Computed values

## low-density a-InGaZnO4 (ρ = 4.75 g/cm³), Ga atom (neighbours O at 1.84, 1.87 and 1.87 Å; H at 1.62 Å; nearest metal Zn at 3.16 Å; 1.62 Å from the defect) at an O vacancy holding two H (charge 0; as two H on metals; the missing O was bonded to 2 In, 1 Ga and 1 Zn; nearest metals In at 2.0 Å, Ga at 2.3 Å, In at 2.5 Å, Zn at 2.5 Å and Zn at 3.4 Å)
r²SCAN ΔSCF results
remark: not checked against measurements; a learned potential made the glass
ΔBE(Ga 2p) relative to the Ga mean in the defect-free film: 0.09 eV